First-principles data

| Crystal | Space group | System | Functional | Remark | Result |
|---|---|---|---|---|---|
| Ru(0001)-(2×2) with 0.25 ML of O in hcp sites | - | O atom (bonded to C, and to Ru of the surface; one of 2 alike) of intact adsorbed CoCp(CO)2, surface coverage 0.99 nm⁻² | r2SCAN on r2SCAN+rVV10 geometries | - | ground-state Bader charge of O -1.11 e; Bader charge of O with the core hole (hole charge included) -0.74 e; core-hole-induced increase in the adsorbate's Bader electron count (overestimates CT) 0.85 |
| gas-phase dissociative ionization e⁻ + ZnMe(CH2SiMe3) → ZnMe⁺ + CH2SiMe3 + 2 e⁻ | - | - | B2GP-PLYP-D3(BJ)//ωB97X-D3(BJ) | not checked against measurements | thermodynamic threshold energy at 0 K 10.40 eV |
| HF-induced gallium–nitrogen bond cleavage in [Ga(OH)3–NH2]⁻(aq) (a molecular model of GaN under basic conditions) | - | explicit solvation by 3 further H2O, 1 mol dm⁻³ etchant, mechanism in which the metal first coordinates the new ligand | r2SCAN-D4/SMD//B3LYP-D4 | this method missed its lab check; includes the metal's uptake of water; the metal may hold too few waters | ΔG of the reactant complex vs. separated reactants (25 °C) -67.8 kJ mol⁻¹; G(TS1) − G(separated reactants) for Ga–F formation at 25 °C -58.9 kJ mol⁻¹; ΔG(separated reactants → intermediate) at 25 °C, with the bond still intact and a new ligand other than water on the metal -86.9 kJ mol⁻¹; ΔG of TS2 vs. separated reactants (Ga–N cleavage, 25 °C) -64.7 kJ mol⁻¹; ΔG(separated reactants → product complex) at 25 °C -70.6 kJ mol⁻¹ |
| antipolar o-ZrO2 (Pbca) with 6.25% Cr cation substitution compensated by 1.56% vacancies on the O sublattice | - | fully relaxed Zr30Cr2O63 supercell, one special quasi-random structure | DFT-PBEsol | not checked against measurements | ΔE relative to the polar Pca2_1 phase -2.2 meV per formula unit |
| hexagonal lanthanum oxide | - | Y substituting for La, total magnetic moment 1 μB for q = +1 and 0 μB for q = 0 | HISS | such values missed their lab check | emission linewidth at 0 K for electron capture by the +1 charge state 0.46 eV |
| gaseous NO2⁺ | - | cation of: nitrogen dioxide | ωB97M-V//ωB97X-D3(BJ) | - | spin multiplicity of the ground state 1 |
| interstitial O in the coincidence interface between Ta-terminated WC-type TaN(0001) and Si-terminated NiSi2(111) | - | ground-state solute site, one solute per 0.88 nm² of interface, lattice-matched at 7:12 surface cells with a 10.9° twist, TaN strained by -1% and -1% | DFT-r2SCAN | an idealized interface, with no sites tried inside the TaN | minimum O-Ta distance from the solute 2.02 angstrom; minimum O-Ni distance from the solute 2.19 angstrom; minimum O-N distance from the solute 2.59 angstrom; minimum O-Si distance from the solute 2.63 angstrom; Bader charge of the oxygen solute -1.25 e; V_Voronoi of the O solute 11.2 Å^3 |
| reaction TiF2(g) + e⁻ → TiF(g) + F⁻(g) | - | - | ωB97M-V//ωB97X-D3(BJ) | not checked against measurements | thermodynamic threshold energy at 0 K 3.06 eV |
| amorphous Ga-Zn oxide (Ga:Zn = 1:2) | - | Ga atom (bonded to 4 O; 2.63 Å from the defect) at interstitial H (charge -1; as H on metal; nearest metals Zn at 1.7 Å, Zn at 1.7 Å, Zn at 2.6 Å, Ga at 2.6 Å and Zn at 3.4 Å) | LAK on r2SCAN geometries | such values missed their lab check; a learned potential made the glass; usually not the lowest form at this charge | ⁷¹Ga QCC (C_Q) -8.3 MHz |
| formation of the Cl⁺ fragment ion from gaseous TaO2Cl⁺ by neutral loss of TaO2 | - | - | ωB97M-V//ωB97X-D3(BJ) | not checked against measurements | dissociation energy (T = 0 K) 7.15 eV |
| the gas-phase reaction SeH(SiH3) → Se + SiH4 | - | - | CCSD(T)//PBE0-D3(BJ) | not checked against measurements | reaction enthalpy ΔH_r at T = 298 K 244.2 kJ mol⁻¹ |
| gas-phase reaction PH2(NEtMe) → PH2(NHMe) + C2H4 | - | - | PBE0-D3(BJ) | not checked against measurements | reaction enthalpy ΔH_r at T = 298 K 90.8 kJ mol⁻¹; reaction entropy ΔS_r (298 K, 1 bar) 162 J/(mol K) |
| gas-phase dissociative electron attachment e⁻ + HfCl2(OMe) → HfCl2⁻ + OCH3 | - | - | PBE0-D3(BJ)//ωB97X-D3(BJ) | not checked against measurements | thermodynamic threshold energy at 0 K 3.90 eV |
| a-InGaZnO4 (low density, 4.75 g/cc) | - | O atom (bonded to 1 In and 2 Ga; 2.76 Å from the defect) at an O vacancy holding one H (charge -1; as H on metal; the missing O was bonded to 1 Ga and 3 Zn; nearest metals Ga at 1.7 Å, Zn at 1.8 Å, Zn at 2.1 Å, Ga at 3.7 Å and In at 3.7 Å) | DFT-r2SCAN | not checked against measurements; a learned potential made the glass; it may ionize in a larger cell; metals trap two of the electrons, and in HSE06 such forms are almost never as stable as charge +1; without the cell's charged background, about 0.2 eV higher per unit of positive charge; with the core hole its sign may differ | O 1s binding energy shift without final-state effects, relative to the O average in the defect-free film 0.29 eV; initial-state contribution to the O 1s binding energy shift, referenced to the same atom with no defect present -0.03 eV |
| gaseous NbCl4(NCO) | - | name: tetrachloro(isocyanato)niobium | binary-encounter-Bethe (BEB) theory on Hartree-Fock orbitals with an ωB97M-V threshold | not checked against measurements; Hartree-Fock's electronic state may differ from DFT's | ionization rate constant K_iz for Maxwellian electrons at T_e = 2 eV 2.3e-16 m³/s; ionization rate constant K_iz for Maxwellian electrons at T_e = 3 eV 2.4e-15 m³/s; ionization rate constant K_iz for Maxwellian electrons at T_e = 5 eV 2e-14 m³/s; ionization rate constant K_iz for Maxwellian electrons at T_e = 10 eV 1.2e-13 m³/s |
| iridium oxide | P42/mnm | Al diffusion via vacancies, substitutional on the Ir site, paired with V_Ir | PBEsol on r2SCAN geometries | the same calculation in r2SCAN missed its lab check | diffusion activation energy at constant vacancy concentration 4.69 eV |
| parallel bilayer of MoSe2 with its upper layer shifted 5/12 of the cell's long diagonal from AbA AbA stacking | - | under a vertical pressure of 0.5 GPa, sites lettered from the bottom, anions in capitals, AbA BcB is at 1/3 | r2SCAN+rVV10 | not checked against measurements | stacking energy (enthalpy) relative to AbA BcB 10.26 meV per unit cell; interlayer distance between facing atomic planes 3.248 angstrom; Δφ (electrostatic potential in vacuum, above minus below) -35.8 mV |
| amorphous InGaO_x (In/Ga = 1/2) | - | O atom (bonded to 1 In and 2 Ga; 3.16 Å from the defect) at an O vacancy holding one H (charge -1; as H on metal; the missing O was bonded to 2 In and 1 Ga; nearest metals Ga at 1.5 Å, In at 2.0 Å, In at 2.4 Å, Ga at 3.0 Å and Ga at 3.4 Å) | DFT-r2SCAN | not checked against measurements; a learned potential made the glass; metals trap two of the electrons, and in HSE06 such forms are almost never as stable as charge +1; without the cell's charged background, about 0.2 eV higher per unit of positive charge; with the core hole its sign may differ | O 1s binding energy shift without final-state effects, relative to the O average in the defect-free film 0.15 eV; initial-state contribution to the O 1s binding energy shift, referenced to the same atom with no defect present -0.34 eV |
| the gas-phase dissociative electron attachment e⁻ + TaCl4(NMe2) → TaCl4 + NMe2⁻ | - | - | PBE0-D3(BJ)//ωB97X-D3(BJ) | not checked against measurements | thermodynamic threshold energy at 0 K 2.76 eV |
| gas-phase reaction Cr(PF3)4 → Cr(PF3)3 + PF3 | - | - | PBE0-D3(BJ) | - | R(Cr-P_LG) in the reactant, LG = leaving group 2.206 angstrom; total bond order to the leaving ligand (Wiberg-Mayer analysis) 0.74; relaxed bond stiffness (inverse compliance) of the bond being cleaved 163 N/m; Bader charge of the leaving ligand in the reactant -0.13 e; electronic dissociation energy to unrelaxed fragments 247 kJ mol⁻¹ |
| gaseous (diethylamino)trimethylsilane (SiMe3(NEt2)) | - | C atom (bonded to 3 H and Si; one of 3 alike), isolated-molecule calculation | r2SCAN+rVV10 | - | C–H bond length 1.09 angstrom; C–Si bond length 1.87 angstrom |
| TiSi2 | Fddd | with a the shortest axis and c the longest | PBEsol + defect scattering theory | not checked against measurements; this defect holds the excess only above a site fraction of about 3e-14 at 400 °C | ρ_0 per at.% excess Si (dilute limit, Si_Ti antisites) 23.1 uOhm cm |
| vacant Ca site on the Ca–Si-terminated (10-11) surface of the R-3m phase of CaSi2 | - | most stable termination, unreconstructed | RPBE | the same calculation in r2SCAN missed its lab check on pure metals' adatoms; uses lower magnetic states in which it wasn't relaxed; this ideal face wouldn't be stable in equilibrium | migration barrier along [010] 0.53 eV; Q_∥ (E_f + E_m) for diffusion parallel to [010], stoichiometric crystal at 300 °C 0.85 eV |
| 2nd intermediate of Ga-Sb scission in GaSb wet etching (etchant HCl, water solvent, cluster model Ga(OH)2(H2O)-SbH2) | - | 3 further explicit waters, etchant at 1 mol/L, its parts already together, a path on which the metal first binds the new group; at this point: with the bond whole and a new group other than water on the metal | B3LYP-D4/C-PCM | - | d(Ga–Sb) for the bond to the leaving group 2.677 angstrom; new Ga–Cl bond length 2.222 angstrom; angle θ between the newly formed bond and the bond to the leaving group (LG) 110 degrees |
| amorphous InZnO_x (In/Zn = 1/1) | - | O atom (bonded to 2 In and 2 Zn; 2.98 Å from the defect) at an O vacancy (charge 0; the missing O was bonded to 2 In and 1 Zn; nearest metals In at 1.7 Å, Zn at 1.7 Å, In at 1.8 Å, Zn at 3.4 Å and Zn at 3.5 Å) | LAK on r2SCAN geometries | such values missed their lab check; a learned potential made the glass | ¹⁷O quadrupole coupling C_Q (eQV_zz/h) 1.42 MHz |
| pseudomorphic Pt/Pd(110) | - | - | rev-vdW-DF2 | the same calculation in r2SCAN+rVV10 missed its lab check on wetting | energy change per atom on transferring metal from its unstrained bulk to monolayer 1 (negative when it wets) 0.19 eV; differential formation energy per atom of monolayer 2 (reference: unstrained bulk metal) -0.07 eV; differential formation energy per atom of monolayer 3 (reference: unstrained bulk metal) 0.00 eV; Δγ for the first monolayer, bulk-metal reference 0.28 J/m2; energy per atom for the first ML to go subsurface, under the outermost substrate layer -0.29 eV |
| Si(100)-(2×1):H with H–Si–Si–H dimers | - | Si atom (in SiH3; bonded to 3 H, and to Si of the surface) of the adsorbed product of the step Si-H* + SiH3(NiPr2) → Si-SiH3* + HNiPr2, surface coverage 0.85 nm⁻² | r2SCAN ΔSCF on r2SCAN+rVV10 geometries | its lab check passed, but had no case like this; the product may have lower forms | Si 2p3/2 BE (vs. E_vac of the adsorbate-free surface, one-point calibration to experiment) 104.80 eV; Si 2p3/2 binding energy shift relative to the substrate peak 0.95 eV; initial-state term of ΔE_B(Si 2p3/2) relative to the substrate line -0.22 eV; screening component of the substrate-referenced silicon 2p3/2 binding-energy shift 1.17 eV |
| zincite (zinc oxide) | - | C substituting for Zn, charge state +2, off-center C, phonon-carrier scattering neglected, directionally averaged | HSE06 (partly with r2SCAN force constants) + T-matrix and Boltzmann transport | the same calculation in r2SCAN missed its lab check on dopants that give free carriers; the defect's scattering is probably a little low; rough, as an atom is too loosely held to be harmonic | n_defect for a 10% reduction in κ_L at 300 K 1.6e+18 cm⁻³; n_defect for a 50% reduction in κ_L at 300 K 3e+19 cm⁻³ |
| bare TiN(100) | - | C atom (bonded to H, C and N; 3.0 Å above the adsorbate-free surface's top heavy atom) of intact adsorbed imidazole, coverage 0.86 per nm² | r2SCAN on r2SCAN+rVV10 geometries | the hole is probably overscreened in this small cell | Bader charge of C with the core hole (hole charge included) -0.82 e; core-hole-induced increase in the adsorbate's Bader electron count (overestimates CT) 0.83 |
| polar Pca2₁ phase of HfO2 with 3.12 cat.% Sc and F on 1.56% of anion sites | - | σ = 0, one Hf31ScO63F SQS supercell, coherent polarization reversal with polar/spacer layer exchange | DFT-PBEsol | the same calculation in r2SCAN+rVV10 missed its lab check; another path to the same state is lower; real films switch at far lower fields | intrinsic coercive field from the maximum slope of the switching path, forward 17.2 MV/cm; intrinsic E_c from the steepest slope of the path (backward) 15.1 MV/cm |
| bare Cu(111) | - | reaction RuCp2 → C10H9Ru* + H* (by C-H scission; RuCp2 = bis(cyclopentadienyl)ruthenium) at a full inhibitor layer of 3-hexyne (bound by hexyne → C6H9* + ½ H2; 2.7 per nm²), 1.48 nm² cell, gas at 10 Pa | transition-state theory on r2SCAN+rVV10 | not checked against measurements; an unconfirmed saddle; the inhibitors move aside, over an unknown barrier; with estimated vibrations | activation energy for reaction out of the adsorbed state from the Arrhenius equation at 250 °C 1.76 eV; log10 of the first-order pre-exponential factor for reaction of the adsorbed species in s⁻¹ at 250 °C 12.7; base-10 logarithm of the unimolecular rate constant from the adsorbed state in s⁻¹ at 250 °C -4.3; log k_b (base 10, backward reaction, s⁻¹) at 250 °C 3.8; log10 of the reactive sticking probability at 250 °C -15.8 |
| reaction W(cyclo[CCHCHCHCH])(Cp)* → W(Cp)* + cyclo[CCHCHCHCH]* on W(110) | - | - | harmonic transition-state theory on RPBE//rev-vdW-DF2 | - | log10 k_f(200 °C) in s⁻¹ 3.9; log10 k_f(300 °C) in s⁻¹ 5.5; log10 k_f(400 °C) in s⁻¹ 6.6; log10 of the reverse rate constant in s⁻¹ at 300 °C, per site at unit coverages 7.8 |